monoclinic Hf5N2Zr2 in #12 by r2SCAN => minimum nearest-neighbour distance 2.220 Å